Simulation summary

When Rb2Pt3Se4 [R-3m, no. 166] is calculated with HSEsol, the heat of formation is -0.8 eV atom⁻¹.

We ran r2SCAN meta-GGA on Li5CN3 [Cm, no. 8] and found that its total magnetic moment per atom is 0.0 μB/atom.

We ran r2SCAN meta-GGA on Cr4NiAs5 [C2, no. 5] and found that its heat of formation is -0.3 eV atom⁻¹.

When Sr2MnTeO6 [Fm-3m, no. 225] is calculated with r2SCAN+U, the total magnetic moment per atom is 0.0 μB/atom.

We ran r2SCAN+rVV10 on FrPbI3 [Cmcm] and found that its ρ is 5.88 g/cm3 and its energy above the convex hull of competing phases is 15 meV/atom.

We ran r2SCAN meta-GGA on KSrIr4Si4 [P4/mmm, no. 123] and found that its total magnetic moment per atom is 0.0 μB/atom.

We ran r2SCAN+U on Ba2FeO3 [Pnma, no. 62] and found that its heat of formation is -2.4 eV atom⁻¹.

We ran r2SCAN meta-GGA on SrFeOS [I212121, no. 24] and found that its heat of formation is -1.7 eV atom⁻¹.

We ran r2SCAN meta-GGA on Cm2Au2In [P4/mbm, no. 127] and found that its max. atomic moment is 6.86 μ_B, its saturation magnetic polarisation Js is 0.00 T, its unsigned degree of spin polarisation at EF is 0.0 % and its E(lowest non-FM order) − E(FM) is -24 meV per magnetic atom.

We ran r2SCAN+rVV10 on Cs2CaYbCl6 [Fm-3m] and found that its ρ is 3.72 g/cm3, its energy above the convex hull of competing phases is 0 meV/atom and its energy of cohesion is 4.04 eV atom⁻¹.

When NaGdAu2Ge2 [P-3m1] is calculated with DFT (PBE), the heat of formation is -0.5 eV atom⁻¹.

When ZnSi(OH)6 [R3] is calculated with r2SCAN meta-GGA, the ρ is 3.29 g/cm3, the energy above the convex hull of competing phases is 58 meV/atom and the energy of cohesion is 4.16 eV atom⁻¹.

When ordered In0.5Ga0.5Te [Cmc21, no. 36] is calculated with r2SCAN meta-GGA, the ρ is 5.26 g/cm3, the energy above the convex hull of competing phases is 12 meV/atom and the energy of cohesion is 2.90 eV atom⁻¹.

When CsAu [Fm-3m, no. 225] is calculated with r2SCAN meta-GGA, the total magnetic moment per atom is 0.0 μB/atom.

We ran r2SCAN+D4 on Y2Bi3O6I3 [Fmm2] and found that its calculated energy band gap is 2.4 eV.

We ran r2SCAN+rVV10 on KVMoCl6 [P3] and found that its total magnetic moment per atom is 0.0 μB/atom.